Simulation summary

According to rVV10, BiSb₃S₄Te₂ (Cm, no. 8) has a mean electron effective mass of 0.74 m_e.
According to DFT-HSE06, In₅GaAs₂P₂Sb₂ (C2, no. 5) has a mean electron effective mass of 0.04 m_e.
At the r2SCAN+D4 level, K₃Au₃P₂ (R-3m, no. 166) (remark: doubtful) shows a mean electron effective mass of 0.31 m_e.
According to vdW-DF3-opt2, Cs₃RbPd₂Te₃Se (P1, no. 1) (remark: doubtful) has a mean electron effective mass of 0.62 m_e.